Nb5SrO8 (P4/m); r²SCAN; N_4d(EF) of Sr in states/(eV·Sr atom) 0.022; N_4d(EF) of Nb in states/(eV·Nb atom) 0.28; N_2p(EF) of O in states/(eV·O atom) 0.034